{"compound": "tungsten (W)", "system": "migration of the Cu_{W}–V_{W} pair, path: the lowest for long-range travel", "method": "r2SCAN", "remark": "the same calculation in PBEsol missed its lab check", "lowest eigenvalue of the saddle-point elastic dipole tensor relative to the orientation-averaged ground state (positive for lattice expansion) [eV]": -5.0, "intermediate principal value of the saddle-point elastic dipole tensor relative to the orientation-averaged ground state (positive = expansive) [eV]": 2.5, "max. principal value of the migration dipole tensor, transition state minus orientational average of the ground state (> 0 for expansion) [eV]": 3.2}
{"compound": "fcc Ir", "space_group": "Fm-3m", "system": "Mo migration by the vacancy mechanism, path: the lowest for long-range travel, on Ir's site, paired with a vacancy of Ir", "method": "r2SCAN", "remark": "a rival form or path lies close; the same calculation in PBEsol missed its lab check", "lowest eigenvalue of the saddle-point elastic dipole tensor relative to the orientation-averaged ground state (positive for lattice expansion) [eV]": 2.4, "intermediate principal value of the saddle-point elastic dipole tensor relative to the orientation-averaged ground state (positive = expansive) [eV]": 2.6, "max. principal value of the migration dipole tensor, transition state minus orientational average of the ground state (> 0 for expansion) [eV]": 18.1}
{"compound": "theta-alumina", "system": "diffusion of interstitial Ge, path: the lowest for long-range travel along one line, charge 0", "method": "r2SCAN", "remark": "not checked against measurements", "lowest eigenvalue of the saddle-point elastic dipole tensor relative to the orientation-averaged ground state (positive for lattice expansion) [eV]": -8.2, "intermediate principal value of the saddle-point elastic dipole tensor relative to the orientation-averaged ground state (positive = expansive) [eV]": -5.5, "max. principal value of the migration dipole tensor, transition state minus orientational average of the ground state (> 0 for expansion) [eV]": 6.2}
{"compound": "zinc blende ZnS", "system": "migration of the O_{S}–V_{S} pair, path: the lowest for long-range travel, charge 0", "method": "PBEsol", "remark": "a rival form or path lies close; not checked against measurements", "lowest eigenvalue of the saddle-point elastic dipole tensor relative to the orientation-averaged ground state (positive for lattice expansion) [eV]": 13.5, "intermediate principal value of the saddle-point elastic dipole tensor relative to the orientation-averaged ground state (positive = expansive) [eV]": 19.6, "max. principal value of the migration dipole tensor, transition state minus orientational average of the ground state (> 0 for expansion) [eV]": 25.3}
{"compound": "gallium arsenide (GaAs)", "system": "diffusion of interstitial Zn, path: the lowest for long-range travel, charge +2", "method": "r2SCAN", "remark": "this method missed its lab check", "lowest eigenvalue of the saddle-point elastic dipole tensor relative to the orientation-averaged ground state (positive for lattice expansion) [eV]": -1.4, "intermediate principal value of the saddle-point elastic dipole tensor relative to the orientation-averaged ground state (positive = expansive) [eV]": 0.1, "max. principal value of the migration dipole tensor, transition state minus orientational average of the ground state (> 0 for expansion) [eV]": 0.1}
{"compound": "hcp Ru", "space_group": "P63/mmc", "system": "Ag migration by the vacancy mechanism, path: the lowest for long-range travel, on Ru's site, paired with a vacancy of Ru", "method": "PBEsol", "remark": "a rival form or path lies close; this method missed its lab check", "lowest eigenvalue of the saddle-point elastic dipole tensor relative to the orientation-averaged ground state (positive for lattice expansion) [eV]": -0.8, "intermediate principal value of the saddle-point elastic dipole tensor relative to the orientation-averaged ground state (positive = expansive) [eV]": 2.0, "max. principal value of the migration dipole tensor, transition state minus orientational average of the ground state (> 0 for expansion) [eV]": 14.7}
{"compound": "gold (Au)", "system": "migration of the Pd_{Au}–V_{Au} pair, path: the lowest for long-range travel", "method": "RPBE", "remark": "a rival form or path lies close; the same calculation in PBEsol missed its lab check", "lowest eigenvalue of the saddle-point elastic dipole tensor relative to the orientation-averaged ground state (positive for lattice expansion) [eV]": 1.1, "intermediate principal value of the saddle-point elastic dipole tensor relative to the orientation-averaged ground state (positive = expansive) [eV]": 1.5, "max. principal value of the migration dipole tensor, transition state minus orientational average of the ground state (> 0 for expansion) [eV]": 6.1}
{"compound": "monoclinic ZrO2", "space_group": "P21/c", "system": "Au migration by the interstitial mechanism, path: the lowest for long-range travel within one plane, charge +3", "method": "r2SCAN", "remark": "a rival form or path lies close; not checked against measurements", "lowest eigenvalue of the saddle-point elastic dipole tensor relative to the orientation-averaged ground state (positive for lattice expansion) [eV]": 3.2, "intermediate principal value of the saddle-point elastic dipole tensor relative to the orientation-averaged ground state (positive = expansive) [eV]": 17.3, "max. principal value of the migration dipole tensor, transition state minus orientational average of the ground state (> 0 for expansion) [eV]": 39.7}
{"compound": "rutile tin dioxide", "space_group": "P42/mnm", "system": "diffusion of interstitial H, path: the lowest for long-range travel along one line, charge +1", "method": "r2SCAN", "remark": "not checked against measurements", "lowest eigenvalue of the saddle-point elastic dipole tensor relative to the orientation-averaged ground state (positive for lattice expansion) [eV]": -4.4, "intermediate principal value of the saddle-point elastic dipole tensor relative to the orientation-averaged ground state (positive = expansive) [eV]": -1.1, "max. principal value of the migration dipole tensor, transition state minus orientational average of the ground state (> 0 for expansion) [eV]": 2.6}
{"compound": "hcp Co", "space_group": "P63/mmc", "system": "Mo migration by the vacancy mechanism, path: the lowest for long-range travel, on Co's site, paired with a vacancy of Co", "method": "RPBE", "remark": "a rival form or path lies close; this method missed its lab check", "lowest eigenvalue of the saddle-point elastic dipole tensor relative to the orientation-averaged ground state (positive for lattice expansion) [eV]": -1.4, "intermediate principal value of the saddle-point elastic dipole tensor relative to the orientation-averaged ground state (positive = expansive) [eV]": 3.9, "max. principal value of the migration dipole tensor, transition state minus orientational average of the ground state (> 0 for expansion) [eV]": 6.6}
{"compound": "diamond cubic Si", "space_group": "Fd-3m", "system": "In migration by the interstitial mechanism, path: the lowest for long-range travel, charge +1", "method": "HSE06", "remark": "a rival form or path lies close; the same calculation in r2SCAN missed its lab check", "lowest eigenvalue of the saddle-point elastic dipole tensor relative to the orientation-averaged ground state (positive for lattice expansion) [eV]": -5.8, "intermediate principal value of the saddle-point elastic dipole tensor relative to the orientation-averaged ground state (positive = expansive) [eV]": -1.1, "max. principal value of the migration dipole tensor, transition state minus orientational average of the ground state (> 0 for expansion) [eV]": 10.3}
{"compound": "zinc oxide (ZnO)", "system": "diffusion of interstitial Cr, path: the lowest for long-range travel within one plane, charge +3", "method": "HSE06", "remark": "the supercell may bias an open shell's anisotropy; not checked against measurements", "lowest eigenvalue of the saddle-point elastic dipole tensor relative to the orientation-averaged ground state (positive for lattice expansion) [eV]": 1.7, "intermediate principal value of the saddle-point elastic dipole tensor relative to the orientation-averaged ground state (positive = expansive) [eV]": 6.9, "max. principal value of the migration dipole tensor, transition state minus orientational average of the ground state (> 0 for expansion) [eV]": 9.4}
{"compound": "baddeleyite-type hafnium oxide", "system": "migration of the S_{O}–V_{O} pair, path: the lowest for long-range travel within one plane, charge 0", "method": "r2SCAN", "remark": "a rival form or path lies close; not checked against measurements", "lowest eigenvalue of the saddle-point elastic dipole tensor relative to the orientation-averaged ground state (positive for lattice expansion) [eV]": 1.7, "intermediate principal value of the saddle-point elastic dipole tensor relative to the orientation-averaged ground state (positive = expansive) [eV]": 2.8, "max. principal value of the migration dipole tensor, transition state minus orientational average of the ground state (> 0 for expansion) [eV]": 11.1}
{"compound": "gallium nitride (GaN)", "system": "diffusion of interstitial Cl, path: the lowest for long-range travel within one plane, charge -1", "method": "r2SCAN", "remark": "a rival form or path lies close; not checked against measurements", "lowest eigenvalue of the saddle-point elastic dipole tensor relative to the orientation-averaged ground state (positive for lattice expansion) [eV]": 1.8, "intermediate principal value of the saddle-point elastic dipole tensor relative to the orientation-averaged ground state (positive = expansive) [eV]": 6.5, "max. principal value of the migration dipole tensor, transition state minus orientational average of the ground state (> 0 for expansion) [eV]": 9.9}
{"compound": "4H-silicon carbide", "space_group": "P63mc", "system": "migration of the Al_{Si}–V_{Si} pair, path: the lowest for long-range travel within one plane, charge -1", "method": "HSE06", "remark": "a rival form or path lies close; the pair may not be bound; the supercell may bias an open shell's anisotropy; not checked against measurements", "lowest eigenvalue of the saddle-point elastic dipole tensor relative to the orientation-averaged ground state (positive for lattice expansion) [eV]": 5.9, "intermediate principal value of the saddle-point elastic dipole tensor relative to the orientation-averaged ground state (positive = expansive) [eV]": 8.6, "max. principal value of the migration dipole tensor, transition state minus orientational average of the ground state (> 0 for expansion) [eV]": 33.1}
{"compound": "aluminum nitride (AlN)", "system": "migration of the Y_{Al}–V_{Al} pair, path: the lowest for long-range travel within one plane, charge -3", "method": "r2SCAN", "remark": "a rival form or path lies close; not checked against measurements", "lowest eigenvalue of the saddle-point elastic dipole tensor relative to the orientation-averaged ground state (positive for lattice expansion) [eV]": -15.6, "intermediate principal value of the saddle-point elastic dipole tensor relative to the orientation-averaged ground state (positive = expansive) [eV]": 0.8, "max. principal value of the migration dipole tensor, transition state minus orientational average of the ground state (> 0 for expansion) [eV]": 11.7}
{"compound": "magnesium oxide (MgO)", "system": "migration of the N_{O}–V_{O} pair, path: the lowest for long-range travel, charge +1", "method": "r2SCAN", "remark": "a rival form or path lies close; not checked against measurements", "lowest eigenvalue of the saddle-point elastic dipole tensor relative to the orientation-averaged ground state (positive for lattice expansion) [eV]": -7.5, "intermediate principal value of the saddle-point elastic dipole tensor relative to the orientation-averaged ground state (positive = expansive) [eV]": -0.3, "max. principal value of the migration dipole tensor, transition state minus orientational average of the ground state (> 0 for expansion) [eV]": 18.3}
{"compound": "Mo", "space_group": "Im-3m", "system": "Mg migration by the vacancy mechanism, path: the lowest for long-range travel, on Mo's site, paired with a vacancy of Mo", "method": "RPBE", "remark": "a rival form or path lies close; the same calculation in PBEsol missed its lab check", "lowest eigenvalue of the saddle-point elastic dipole tensor relative to the orientation-averaged ground state (positive for lattice expansion) [eV]": -3.4, "intermediate principal value of the saddle-point elastic dipole tensor relative to the orientation-averaged ground state (positive = expansive) [eV]": 0.9, "max. principal value of the migration dipole tensor, transition state minus orientational average of the ground state (> 0 for expansion) [eV]": 3.2}
{"compound": "cubic diamond (carbon)", "system": "diffusion of interstitial Ar, path: the lowest for long-range travel, charge 0", "method": "PBEsol", "remark": "the same calculation in r2SCAN missed its lab check", "lowest eigenvalue of the saddle-point elastic dipole tensor relative to the orientation-averaged ground state (positive for lattice expansion) [eV]": -32.0, "intermediate principal value of the saddle-point elastic dipole tensor relative to the orientation-averaged ground state (positive = expansive) [eV]": -10.9, "max. principal value of the migration dipole tensor, transition state minus orientational average of the ground state (> 0 for expansion) [eV]": 51.6}
{"compound": "HfZrO4", "space_group": "Pc", "system": "B migration by the interstitial mechanism, an ordered alloy, path: the lowest for long-range travel along one line, charge -1", "method": "r2SCAN", "remark": "a rival form or path lies close; not checked against measurements", "lowest eigenvalue of the saddle-point elastic dipole tensor relative to the orientation-averaged ground state (positive for lattice expansion) [eV]": -3.2, "intermediate principal value of the saddle-point elastic dipole tensor relative to the orientation-averaged ground state (positive = expansive) [eV]": 0.2, "max. principal value of the migration dipole tensor, transition state minus orientational average of the ground state (> 0 for expansion) [eV]": 14.2}
{"compound": "aluminum (Al)", "system": "migration of the Ge_{Al}–V_{Al} pair, path: the lowest for long-range travel", "method": "r2SCAN", "remark": "the same calculation in PBEsol missed its lab check", "lowest eigenvalue of the saddle-point elastic dipole tensor relative to the orientation-averaged ground state (positive for lattice expansion) [eV]": 0.6, "intermediate principal value of the saddle-point elastic dipole tensor relative to the orientation-averaged ground state (positive = expansive) [eV]": 1.0, "max. principal value of the migration dipole tensor, transition state minus orientational average of the ground state (> 0 for expansion) [eV]": 5.1}
{"compound": "beta-Si3N4", "space_group": "P63/m", "system": "Hf migration by the interstitial mechanism, path: the lowest for long-range travel along one line, charge +2", "method": "r2SCAN", "remark": "the supercell may bias an open shell's anisotropy; not checked against measurements", "lowest eigenvalue of the saddle-point elastic dipole tensor relative to the orientation-averaged ground state (positive for lattice expansion) [eV]": -6.5, "intermediate principal value of the saddle-point elastic dipole tensor relative to the orientation-averaged ground state (positive = expansive) [eV]": -2.4, "max. principal value of the migration dipole tensor, transition state minus orientational average of the ground state (> 0 for expansion) [eV]": 6.2}
{"compound": "Cu", "space_group": "Fm-3m", "system": "Pd migration by the vacancy mechanism, path: the lowest for long-range travel, on Cu's site, paired with a vacancy of Cu", "method": "r2SCAN", "remark": "a rival form or path lies close; the same calculation in PBEsol missed its lab check", "lowest eigenvalue of the saddle-point elastic dipole tensor relative to the orientation-averaged ground state (positive for lattice expansion) [eV]": -3.2, "intermediate principal value of the saddle-point elastic dipole tensor relative to the orientation-averaged ground state (positive = expansive) [eV]": 0.8, "max. principal value of the migration dipole tensor, transition state minus orientational average of the ground state (> 0 for expansion) [eV]": 5.4}
{"compound": "rutile germanium dioxide", "space_group": "P42/mnm", "system": "migration of the N_{O}–V_{O} pair, path: the lowest for long-range travel, charge +1", "method": "PBEsol", "remark": "a rival form or path lies close; not checked against measurements", "lowest eigenvalue of the saddle-point elastic dipole tensor relative to the orientation-averaged ground state (positive for lattice expansion) [eV]": -9.3, "intermediate principal value of the saddle-point elastic dipole tensor relative to the orientation-averaged ground state (positive = expansive) [eV]": 3.3, "max. principal value of the migration dipole tensor, transition state minus orientational average of the ground state (> 0 for expansion) [eV]": 8.9}